Formula	Symmetry	System	Functional	Remark	Result
(100) HfF₄	-	reaction Hf* + 4 F* + CH3OH(g) → Hf vacancy + HfF3(OCH3)(g) + HF(g) at a top Hf atom (originally bonded to 6 F), surface area of 1.52 nm² per cell	ωB97M-V//r2SCAN+rVV10	r2SCAN+rVV10 missed its lab check on which materials etch	overall energy of reaction per atom etched 4.02 eV
ionizing electron–CuF(OH) collision producing CuF + OH⁺ + 2e in the gas phase	-	-	B2GP-PLYP-D3(BJ)//ωB97X-D3(BJ)	not checked against measurements; the double hybrid and the other functionals disagree	reaction threshold energy from thermochemistry at 0 K 15.13 eV
Ga–P bond cleavage in Ga(OH)₂(H₂O)-PH₂ (GaP cluster model) by acetic acid in aqueous solution	-	extra explicit waters: 3, etchant: 1 M, path: new group binds to the metal first	ωB97M-V/C-PCM//B3LYP-D4	this method missed its lab check; includes the metal's uptake of water; the metal may hold too few waters	Gibbs free energy of the reactant complex relative to the separated reactants at 25 °C -14.7 kJ mol⁻¹; Gibbs free energy change at 25 °C from the separated reactants to transition state 1 (Ga-O bond-forming step) 24.1 kJ mol⁻¹; Gibbs free energy at 25 °C of intermediate Int1 (after the metal binds a new ligand other than water, before bond cleavage) referenced to the infinitely separated reactants -27.3 kJ mol⁻¹; Gibbs free energy of the second transition state (H transfer) relative to the separated reactants at 25 °C 45.4 kJ mol⁻¹; Gibbs energy of the 2nd intermediate with respect to the infinitely separated reactants at 25 °C (bond retained, new group other than water coordinated to the metal) -9.4 kJ mol⁻¹; Gibbs free energy change from the separated reactants to the product complex at 25 °C -31.0 kJ mol⁻¹
hydroxylated m-HfO₂(-111) with terminal and bridging OH coverages of 2.3 and 2.3 nm⁻²	-	C atom (in C3H9Si; bonded to 3 H and Si; one of 3 alike) of the adsorbed product of the step O-H* + SiMe3Cl → O-SiMe3* + HCl, adsorbate coverage of 0.76 per nm²	HSE06 ΔSCF on r2SCAN+rVV10 geometries	its lab check passed, but had no case like this; the product may have lower forms	C 1s binding energy (referenced to the vacuum level of the adsorbate-free surface, calibrated to one measured line) 289.12 eV
the gas-phase dissociative electron attachment e⁻ + iPrNH2 → NHiPr + H⁻	-	parent molecule: isopropylamine	CCSD(T)//ωB97X-D3(BJ)	not checked against measurements	reaction threshold energy from thermochemistry at 0 K 3.54 eV
initially bare AlN(10-10), after adsorbing 6.5 HF per nm²	-	reaction HF(g) → HF(surface, split or whole), 0.93 nm² cell	(RPA+rSE)@PBEsol//r2SCAN+rVV10	not checked against measurements	mean energy of reaction for building up this coverage from zero -3.56 eV
surface decomposition of SiCl₂* to SiCl* + Cl* on the Si termination of CoSi₂(111)	-	-	rev-vdW-DF2	-	Si–Cl distance in the transition state, breaking bond 2.74 Å; TS imaginary mode frequency with a frozen slab (absolute value) 102 cm-1; transition-state net Bader charge of the adsorbate -0.42 e; ZPVE correction to the forward barrier height -0.03 eV
isolated Ir atom on substrate-free 1H-WSe₂ single layer with a same-side Se vacancy pair on nearest-neighbour sites of the upper face	-	-	rev-vdW-DF2 on r2SCAN+rVV10 geometries	not checked against measurements; from below, a trap on the path costs more to leave	top-to-bottom penetration barrier (E_b) from the as-landed adsorbed state 3.48 eV; activation energy for passing through the sheet from below, starting from the landing site 0.07 eV
amorphous gallium-zinc oxide (5:1 Ga:Zn)	-	O atom (bonded to 3 Ga; 3.83 Å from the defect) at an O vacancy (charge +2; the missing O was bonded to 2 Ga and 1 Zn; nearest metals Ga at 2.0 Å, Zn at 2.4 Å, Ga at 2.9 Å, Ga at 3.0 Å and Ga at 3.1 Å)	HSE06 on r2SCAN geometries	such values missed their lab check; a learned potential made the glass; includes a lasting rearrangement of the glass	¹⁷O C_Q 6.10 MHz
Ir cluster of 6 atoms on the Si(111) surface, each top Si site bearing a single CH₃	-	most stable structure located, not reacted with the substrate	r2SCAN+rVV10	this method missed its lab check; may include a change of the surface itself; an atom lies within the surface; includes the cost of raising sunken adatoms to the surface; a larger cell may hold a lower, longer shape; rests on an intact structure that is metastable against reacting with the surface	cluster binding energy per atom vs. separated adatoms on the surface (positive = bound) 0.48 eV; energy to remove one atom from the cluster as an isolated adatom 1.89 eV
Mo(110) (clean surface)	-	reaction HBpin → C6H12BO2* + H* (by C-H scission; HBpin = pinacolborane), A = 1.12 nm² per cell	r2SCAN+rVV10	-	d_TS(C–H) of the bond cleaved in the reaction 1.54 Å; lower bound on the imaginary frequency along the reaction coordinate at the transition state 994 cm-1
amorphous InGaZnO4	-	O atom (bonded to 1 In, 2 Ga and 1 Zn; 3.17 Å from the defect) at an O vacancy holding one H (charge -1; as H on metal; the missing O was bonded to 1 In, 1 Ga and 2 Zn; nearest metals Ga at 1.7 Å, Zn at 2.0 Å, Zn at 2.4 Å, In at 3.1 Å and Ga at 3.2 Å)	r²SCAN	such values missed their lab check; a learned potential made the glass; it may ionize in a larger cell; metals trap two of the electrons, and in HSE06 such forms are almost never as stable as charge +1	¹⁷O C_Q -2.31 MHz; η (EFG) 0.62
amorphous SiO₂ with 4.1 OH/nm²	-	reaction [C2H3O2]* + WF6 → F* + [C2H3O2]WF5 at a full inhibitor layer of acetic acid (bound by AcOH + OH* → C2H3O2* + H2O; 3.4 per nm²), less one molecule per cell,, 1.45 nm² periodic slab, gas held at 10 Pa	transition-state theory on HSE06-D3(BJ)//r2SCAN+rVV10	not checked against measurements; an unconfirmed saddle; one patch of a glass that a learned potential made; the slab has a lower form; with estimated vibrations	log k (base 10, k in s⁻¹) for the surface reaction from the adsorbed state at 400 °C 2.9
the gas-phase dissociative ionization e⁻ + AlH(nBu) → Al(nBu)⁺ + H + 2 e⁻	-	-	r2SCAN-D4//ωB97X-D3(BJ)	not checked against measurements	reaction threshold energy from thermochemistry at 0 K 9.20 eV
α-aluminum oxide	R-3c, No. 167	C_Al-Oᵢ pair, charge +2, C1 symmetry, local vibrational mode: the 3rd highest of 5, shared by the defect's O and C	r²SCAN	its lab check passed, but had no case like this	harmonic vibrational frequency 1025 cm-1; harmonic vibrational wavenumber after ¹²C → ¹³C isotopic substitution of the defect's C 1004 cm-1; harmonic wavenumber after ¹⁶O → ¹⁸O isotopic substitution of the defect's oxygen 1017 cm-1
dissociation of adsorbed RuO(acac) into adsorbed RuO and adsorbed acetylacetonate on the (0001) surface of Ru	-	acac: acetylacetonate	rev-vdW-DF2	this method missed its lab check; close to its periodic image, so may depend on the cell's size; the barrier may be too low, as DFT didn't follow the whole path	energy barrier for the surface reaction from the adsorbed initial state 0.76 eV
TaPt₃	P2₁/m, No. 11	r²SCAN geometry, a < b < c setting	r2SCAN + Boltzmann transport with a constant relaxation time	this method missed its lab check on Hall coefficients for a constant mean free path; a component's sign depends on the scattering that is assumed; so anisotropic that a polycrystal's value can lie far from the mean	orientation-averaged normal Hall coefficient at 295 K (low field, negative for n-type conduction) -0.311 ×10⁻¹⁰ m³/C
monoclinic Hf₀.₅Zr₀.₅O₂, space group P21/c, doped with yttrium (6.25% of cation sites) and containing 1.56% compensating oxygen vacancies	-	no applied stress, one SQS realization with cell contents Hf₁₅Zr₁₅Y₂O₆₃	r2SCAN+rVV10	-	mean Bader charge on Y atoms 2.24 e; mean Bader charge on Hf atoms 2.72 e; mean Bader charge on Zr atoms 2.68 e; mean Bader charge on O atoms -1.36 e
pyridine adsorbed on hydroxylated wurtzite ZnO(10-10), with 3.0 terminal OH, 3.0 bridging OH and 3.0 H2O per nm²	-	0.75 intact molecules per nm²	r2SCAN+rVV10	-	net Bader charge of the adsorbate 0.04 e; E_vac(after adsorption) − E_vac(before adsorption) -0.40 eV
cubic boron nitride	-	As_B, +2 charge state, 1 × 10²⁰ defects per cm³, excluding phonon scattering by free carriers	HSE06 (partly with r2SCAN force constants) + T-matrix and Boltzmann transport	the same calculation in r2SCAN missed its lab check on dopants that give free carriers; the defect's scattering is probably a little low; from a small supercell, whose images affect the defect strongly	κ_L (300 K, defect IFC perturbation only) 700 W m-1 K-1
amorphous Si3N4 with 4.3 NH2 and 4.3 NH per nm²	-	reaction N-H* + MoO2Cl2 → N-MoO2Cl* + HCl at a full inhibitor layer of trichloro(propyl)silane (bound by Si(nPr)Cl3 + H* → SiC3H7Cl2* + HCl; 2.6 per nm²), 1.16 nm² cell	HSE06-D3(BJ)//r2SCAN+rVV10	not checked against measurements; from a constrained structure, not a true saddle; its edge-sharing tetrahedra may be unusually reactive; one patch of a glass that a learned potential made; the products lie above the transition state; the slab has a lower form	E_TS relative to the separated reactants 0.13 eV
reaction Al(CH3)2(Cp)* → Al(CH3)2* + (Cp)* on Al/Co-terminated CoAl(110)	-	-	harmonic transition-state theory on r2SCAN+rVV10//rev-vdW-DF2	the same calculation in rev-vdW-DF2 missed its lab check on barriers; a lower path, on which other bonds change too, may exist; the slab's lower magnetic state isn't used; further bonds break past the saddle	lg(k_fwd/s⁻¹) at 200 °C 10.6; lg(k_fwd/s⁻¹) at 300 °C 10.9; lg(k_fwd/s⁻¹) at 400 °C 11.2; log10 of the reverse reaction rate per site in s⁻¹ at unit coverages and 300 °C 5.7; log10 of the probability of reaction per surface impingement from the gas at 300 °C 0.0
gaseous Al(OH)2	-	-	PBE0-D3(BJ)	-	magnitude of the dipole moment 2.29 D; ε_HOMO -5.98 eV; calculated HOMO-LUMO separation 3.40 eV; ZPE 69.7 kJ mol⁻¹; S°(298 K) 281 J/(mol K); harmonic vibrational frequency of the most intense IR band 643 cm-1
4H-silicon carbide	-	Hᵢ-Hᵢ pair, 4H polytype, charge -1, spin 1/2, about C1 symmetry, nucleus: Si with 4 C at 1.89 to 1.90 Å and 1 H at 1.90 Å, 1.9 Å from the atom with the most spin	PBEsol on HSE06 geometries	this charge is never the stable one	atomic spin population (Voronoi partitioning) 0.021 electrons